Computed values

We ran transition-state theory on r2SCAN+rVV10 on the reaction GaCH3(g) + H* → GaH(CH3)* (insertion in a surface bond) at a surface Ge atom next to Ge on H:Si(001)-2×1 (2.36 nm² cell) (remark: not checked against measurements) and found that its log10 of the first-order rate constant in s⁻¹ for barrier crossing from the adsorbed state at 800 °C is 9.0 and its log10 of the first-order rate constant in s⁻¹ for barrier crossing from the adsorbed state at 1000 °C is 9.5.
When the reaction MgCp2 → Mg(C5H5)* + C5H5* (dissociative adsorption) on bare Ge(100) surface with buckled (asymmetric) dimers ordered p(2×2) (1.28 nm² cell) is calculated with transition-state theory on r2SCAN+rVV10 (remark: this method missed its lab check on barriers), the log10 of the rate constant in s⁻¹ from an intermediate at 100 °C is 5.2, the log10 of the rate constant in s⁻¹ from an intermediate at 200 °C is 6.9, the log10 of the rate constant in s⁻¹ from an intermediate at 300 °C is 8.0 and the log10 of the rate constant in s⁻¹ from an intermediate at 400 °C is 8.8.
When the reaction O-Ni(dmamp)* + H2O → O-Ni(OH)* + Hdmamp (co-reactant's ligand exchange; following O-H* + Ni(dmamp)2 → O-Ni(dmamp)* + Hdmamp; the grafted Ni is bonded to one O and one OH of the surface; dmamp = 1-dimethylamino-2-methyl-2-propoxo) on α-cristobalite SiO2(101) with 4.9 single silanols per nm² (1.63 nm² cell) is calculated with transition-state theory on HSE06-D3(BJ)//r2SCAN+rVV10 (remark: r2SCAN+rVV10 missed its lab check on barriers; a lower path may exist; a spin crossing wasn't calculated; the products lie above the transition state; the reference surface isn't in its lowest form; the reference surface relaxed to a lower form), the log₁₀ of the first-order rate constant for reaction from the adsorbed state, in s⁻¹, at 100 °C is 7.6, the log₁₀ of the first-order rate constant for reaction from the adsorbed state, in s⁻¹, at 200 °C is 8.7, the log₁₀ of the first-order rate constant for reaction from the adsorbed state, in s⁻¹, at 300 °C is 9.4 and the log₁₀ of the first-order rate constant for reaction from the adsorbed state, in s⁻¹, at 400 °C is 9.9.
When the reaction N-H* + ZrCl4 → N-ZrCl3* + HCl (first ligand exchange) on AlN(10-10), with one NH2 on each top Al and one H on each top N (0.93 nm² cell) is calculated with transition-state theory on rev-vdW-DF2//r2SCAN+rVV10 (remark: r2SCAN+rVV10 missed its lab check on barriers; other bonds change too; the products lie above the transition state), the log10 of the rate constant of crossing the barrier from an intermediate in s⁻¹, 100 °C is 5.9, the log10 of the rate constant of crossing the barrier from an intermediate in s⁻¹, 200 °C is 7.2, the log10 of the rate constant of crossing the barrier from an intermediate in s⁻¹, 300 °C is 8.1 and the log10 of the rate constant of crossing the barrier from an intermediate in s⁻¹, 400 °C is 8.8.
When the etch step (*N)3Si(NH2) + HCl(g) → (*N)2SiCl(NH2) + *NH (HCl breaking the Si-N back bond) on β-Si3N4(10-10) slab capped with 4.5 NH2/nm² and 4.5 NH/nm² (1.32 nm² cell) is calculated with transition-state theory on HSE06-D3(BJ)//r2SCAN+rVV10 (remark: r2SCAN+rVV10 missed its lab check on barriers; a higher saddle may lie on the way; a proton is already shared or passed in the adsorbed state; the saddle covers only a later part of the step), the base-10 logarithm of the first-order rate constant in s⁻¹ for reaction of the adsorbed reactant at 25 °C is -26.6, the base-10 logarithm of the first-order rate constant in s⁻¹ for reaction of the adsorbed reactant at 250 °C is -9.8 and the base-10 logarithm of the first-order rate constant in s⁻¹ for reaction of the adsorbed reactant at 600 °C is -0.8.
We ran transition-state theory on r2SCAN+rVV10 on the reaction B(CH3)3(g) → B(CH3)2* + CH3* (dissociative adsorption) at the two atoms of one dimer (bare Si and bare Si) on otherwise Cl-covered Si(001)-2×1 (2.36 nm² cell) (remark: this method missed its lab check on barriers) and found that its log10 of the first-order rate constant in s⁻¹ for barrier crossing from the adsorbed state at 800 °C is 10.2 and its log10 of the first-order rate constant in s⁻¹ for barrier crossing from the adsorbed state at 1000 °C is 10.3.
When the reaction O-H* + ZrCl4 → O-ZrCl3* + HCl (first ligand exchange) on hydroxyl-covered (0001) face of hexagonal La2O3 with an areal density of 10.0 OH nm⁻² (1.20 nm² cell) is calculated with transition-state theory on RPBE//r2SCAN+rVV10 (remark: r2SCAN+rVV10 missed its lab check on barriers; a higher saddle may lie on the way), the log10 of the rate constant in s⁻¹ from an intermediate at 100 °C is 3.2, the log10 of the rate constant in s⁻¹ from an intermediate at 200 °C is 5.4, the log10 of the rate constant in s⁻¹ from an intermediate at 300 °C is 6.8 and the log10 of the rate constant in s⁻¹ from an intermediate at 400 °C is 7.8.
We ran transition-state theory on RPBE//r2SCAN+rVV10 on the etch step *RuO3 + *Cl → RuO3Cl(g) (the Ru is an adatom, and takes Cl from the terrace) on Ru(10-10) with 1.1 Cl per nm² on its terrace (0.92 nm² cell) (remark: not checked against measurements; its electronic state is in doubt; r2SCAN+rVV10's magnetism here may be an artefact; the products lie above the transition state; the saddle may be that of another motion) and found that its log10 of the rate constant of the barrier-crossing step at 25 °C, with k in s⁻¹ is 4.3, its log10 of the rate constant of the barrier-crossing step at 250 °C, with k in s⁻¹ is 7.9 and its log10 of the rate constant of the barrier-crossing step at 600 °C, with k in s⁻¹ is 9.8.
When the reaction O-H* + O-ZnMe* → (O)2Zn* + CH4 (later ligand exchange; following O-H* + ZnMe2 → O-ZnMe* + CH4; the grafted Zn is bonded to one O and one OH of the surface) on hydroxylated wurtzite ZnO(0001), with 5.6 bridging OH per nm² (1.08 nm² cell) is calculated with transition-state theory on rev-vdW-DF2//r2SCAN+rVV10 (remark: r2SCAN+rVV10 missed its lab check on barriers; may be largely strain; the polar slab has an unscreened field), the decimal log of the per-second rate constant for surmounting the reaction barrier at 100 °C is -6.6, the decimal log of the per-second rate constant for surmounting the reaction barrier at 200 °C is -2.7, the decimal log of the per-second rate constant for surmounting the reaction barrier at 300 °C is -0.2 and the decimal log of the per-second rate constant for surmounting the reaction barrier at 400 °C is 1.6.
When the reaction O-H* + ZnEt2 → O-ZnEt* + C2H6 (first ligand exchange) on Cl-treated α-Al2O3(0001) with 5.1 terminal Cl and 5.1 μ-OH per nm² (1.37 nm² cell) is calculated with transition-state theory on rev-vdW-DF2//r2SCAN+rVV10 (remark: r2SCAN+rVV10 missed its lab check on barriers; a lower path may exist), the log₁₀ of the first-order rate constant for reaction from the adsorbed state, in s⁻¹, at 100 °C is 4.7, the log₁₀ of the first-order rate constant for reaction from the adsorbed state, in s⁻¹, at 200 °C is 6.5, the log₁₀ of the first-order rate constant for reaction from the adsorbed state, in s⁻¹, at 300 °C is 7.6 and the log₁₀ of the first-order rate constant for reaction from the adsorbed state, in s⁻¹, at 400 °C is 8.4.
When the reaction GaCl3(g) → GaCl2* + Cl* (dissociative adsorption; GaCl2 goes to the Ga atom and Cl to the As atom) at two top atoms that face each other across a trough (bare Ga and bare As) on GaAs(110) clean surface (1.35 nm² cell) is calculated with transition-state theory on HSE06-D3(BJ)//r2SCAN+rVV10 (remark: r2SCAN+rVV10 missed its lab check on barriers; a higher saddle may lie on the way), the log₁₀ of the first-order rate constant for reaction from the adsorbed state, in s⁻¹, at 400 °C is -6.0, the log₁₀ of the first-order rate constant for reaction from the adsorbed state, in s⁻¹, at 550 °C is -2.4 and the log₁₀ of the first-order rate constant for reaction from the adsorbed state, in s⁻¹, at 700 °C is 0.0.
When the ligand transfer O* + SOF2 → O-SOF* + F*, which hands F to a top In atom (originally bonded to 5 O) on bare bixbyite In2O3(111) (1.78 nm² cell) is calculated with transition-state theory on HSE06-D3(BJ)//r2SCAN+rVV10 (remark: not checked against measurements; a higher saddle may lie on the way; a ligand has nearly transferred in the adsorbed state), the log10 of the first-order rate constant in s⁻¹ for reaction of the adsorbed reactant at 150 °C is -0.2, the log10 of the first-order rate constant in s⁻¹ for reaction of the adsorbed reactant at 250 °C is 2.4 and the log10 of the first-order rate constant in s⁻¹ for reaction of the adsorbed reactant at 350 °C is 4.2.
We ran transition-state theory on RPBE//r2SCAN+rVV10 on the reaction CH3* + H* → CH4(g) (recombinative desorption) at two bonded surface atoms (Ga-CH3 and N-H) on otherwise clean GaN(10-10) slab with a single In atom in the nearest like top site that has no bond to the site (1.32 nm² cell) (remark: r2SCAN+rVV10 missed its lab check on barriers) and found that its log10 of k in 1/s for the activated step at a temperature of 700 °C is 1.6, its log10 of k in 1/s for the activated step at a temperature of 900 °C is 3.6 and its log10 of k in 1/s for the activated step at a temperature of 1100 °C is 5.0.
We ran transition-state theory on ωB97M-V//r2SCAN+rVV10 on the reaction S-H* + TiCl4 → S-TiCl3* + HCl (first ligand exchange) on zinc-blende ZnS(110), with one H2S for each top Zn, a third of them split into SH and H (1.22 nm² cell) (remark: r2SCAN+rVV10 missed its lab check on barriers; the reference surface relaxed to a lower form) and found that its log₁₀ of the first-order rate constant for reaction from the adsorbed state, in s⁻¹, at 300 °C is 5.3 and its log₁₀ of the first-order rate constant for reaction from the adsorbed state, in s⁻¹, at 400 °C is 6.3.
We ran transition-state theory on HSE06-D3(BJ)//r2SCAN+rVV10 on the reaction Si2H6 → SiH3* + SiH3* (dissociative adsorption) on bare monoclinic HfO2(-111) (1.31 nm² cell) (remark: r2SCAN+rVV10 missed its lab check on barriers; a barrierless path may exist; a higher saddle may lie on the way) and found that its log10 of the first-order rate constant in s⁻¹ for barrier crossing from the adsorbed state at 100 °C is 5.6, its log10 of the first-order rate constant in s⁻¹ for barrier crossing from the adsorbed state at 200 °C is 7.3, its log10 of the first-order rate constant in s⁻¹ for barrier crossing from the adsorbed state at 300 °C is 8.5 and its log10 of the first-order rate constant in s⁻¹ for barrier crossing from the adsorbed state at 400 °C is 9.3.
We ran transition-state theory on ωB97M-V//r2SCAN+rVV10 on the reaction (O)2Ti(NMe2)2* + H2O → (O)2Ti(NMe2)(OH)* + HNMe2 (co-reactant's ligand exchange; following O-H* + Ti(NMe2)4 → O-Ti(NMe2)3* + HNMe2 and then O-H* + O-Ti(NMe2)3* → (O)2Ti(NMe2)2* + HNMe2; the grafted Ti is bonded to two O of the surface) on hydroxylated anatase TiO2(001), with 4.7 terminal OH per nm² (1.28 nm² cell) (remark: r2SCAN+rVV10 missed its lab check on barriers; other bonds change too; the starting fragment isn't quite the equation's) and found that its log₁₀ of the first-order rate constant for reaction from the adsorbed state, in s⁻¹, at 100 °C is 1.2, its log₁₀ of the first-order rate constant for reaction from the adsorbed state, in s⁻¹, at 200 °C is 3.5, its log₁₀ of the first-order rate constant for reaction from the adsorbed state, in s⁻¹, at 300 °C is 5.0 and its log₁₀ of the first-order rate constant for reaction from the adsorbed state, in s⁻¹, at 400 °C is 6.0.
We ran transition-state theory on r2SCAN+rVV10 on the ligand transfer F* + TiCl4 → Cl* + TiFCl3, which hands Cl to a top La atom (originally bonded to 9 F; already with 1 Cl in place of as many F) on LaF3(0001) surface (1.33 nm² cell) (remark: this method missed its lab check on barriers; a lower path may exist; other bonds change too; the products lie above the transition state) and found that its log10 of the first-order rate constant in s⁻¹ for reaction of the adsorbed reactant at 150 °C is 7.0, its log10 of the first-order rate constant in s⁻¹ for reaction of the adsorbed reactant at 250 °C is 8.0 and its log10 of the first-order rate constant in s⁻¹ for reaction of the adsorbed reactant at 350 °C is 8.7.
We ran transition-state theory on rev-vdW-DF2//r2SCAN+rVV10 on the etch step *Ga + *NH + HF(g) + NH3(g) → *Ga-F + *NH-H + NH3(g) (HF splitting its H-F bond over Ga and NH, with NH3 as the proton's relay) on GaN(10-10), with one F on each top Ga and one H on each top N (0.99 nm² cell) (remark: not checked against measurements; a barrierless path may exist; a higher saddle may lie on the way; the products lie above the transition state; the saddle covers only a later part of the step) and found that its lg(k/s⁻¹) for surmounting the energy barrier from the path's initial geometry at 25 °C is -11.0, its lg(k/s⁻¹) for surmounting the energy barrier from the path's initial geometry at 250 °C is -0.9 and its lg(k/s⁻¹) for surmounting the energy barrier from the path's initial geometry at 600 °C is 4.5.
We ran transition-state theory on rev-vdW-DF2//r2SCAN+rVV10 on the etch step (*NH)2(*O)Si(OH) + HF(g) → (*NH)2(*O)SiF + H2O(g) (HF replacing OH) on amorphous Si2N2O with 1.7 NH2, 3.4 OH and 3.4 NH per nm² (at the Si that starts bonded to O at 1.62, O at 1.66, N at 1.70 and N at 1.73 Å, whose 1.62 Å bond breaks, 1.18 nm² cell) (remark: r2SCAN+rVV10 missed its lab check on barriers; its edge-sharing tetrahedra may be unusually reactive; one patch of a glass that a learned potential made; one site of one small amorphous model; the surface is metastable, as it has a lower form) and found that its base-10 logarithm of the first-order rate constant in s⁻¹ for reaction of the adsorbed reactant at 25 °C is -11.9, its base-10 logarithm of the first-order rate constant in s⁻¹ for reaction of the adsorbed reactant at 250 °C is -1.5 and its base-10 logarithm of the first-order rate constant in s⁻¹ for reaction of the adsorbed reactant at 600 °C is 4.1.
We ran transition-state theory on r2SCAN+rVV10 on the reaction GaCl3(g) → GaCl2* + Cl* (dissociative adsorption; GaCl2 goes to the As atom and Cl to the In atom) at a threefold atom at the trench's edge and the dimer atom that it bears (bare In and bare As) on clean β2(2×4) reconstruction of InAs(001) (2.96 nm² cell) (remark: this method missed its lab check on barriers; a lower path may exist) and found that its log₁₀ of the first-order rate constant for reaction from the adsorbed state, in s⁻¹, at 400 °C is 8.0, its log₁₀ of the first-order rate constant for reaction from the adsorbed state, in s⁻¹, at 550 °C is 8.9 and its log₁₀ of the first-order rate constant for reaction from the adsorbed state, in s⁻¹, at 700 °C is 9.5.
When the reaction H* + H* → H2(g) (recombinative desorption) at two top atoms that face each other across a trough (Al-H and Sb-H) on otherwise clean AlSb(110) (1.61 nm² cell) is calculated with transition-state theory on rev-vdW-DF2//r2SCAN+rVV10 (remark: r2SCAN+rVV10 missed its lab check on barriers), the log10 of k in 1/s for the activated step at a temperature of 400 °C is 9.3, the log10 of k in 1/s for the activated step at a temperature of 550 °C is 9.9 and the log10 of k in 1/s for the activated step at a temperature of 700 °C is 10.4.
We ran transition-state theory on rev-vdW-DF2//r2SCAN+rVV10 on the reaction CoCp(CO)2 → Co(C5H5)(CO)* + CO* (dissociative adsorption) on uncovered Pd(111) surface (1.05 nm² cell) (remark: r2SCAN+rVV10 missed its lab check on barriers; its electronic state is in doubt) and found that its log₁₀ of the first-order rate constant for reaction from the adsorbed state, in s⁻¹, at 100 °C is 9.7, its log₁₀ of the first-order rate constant for reaction from the adsorbed state, in s⁻¹, at 200 °C is 10.4, its log₁₀ of the first-order rate constant for reaction from the adsorbed state, in s⁻¹, at 300 °C is 10.9 and its log₁₀ of the first-order rate constant for reaction from the adsorbed state, in s⁻¹, at 400 °C is 11.2.
We ran transition-state theory on r2SCAN+rVV10 on the reaction H* + H* → H2(g) (recombinative desorption) at neighbouring atoms of two dimers in one row (Ge-H and Sn-H) on hydrogen-terminated Ge(001)-2×1 surface (2.56 nm² cell) (remark: this method missed its lab check on barriers) and found that its log10 of k in 1/s for the activated step at a temperature of 300 °C is 2.1, its log10 of k in 1/s for the activated step at a temperature of 400 °C is 3.8 and its log10 of k in 1/s for the activated step at a temperature of 500 °C is 5.0.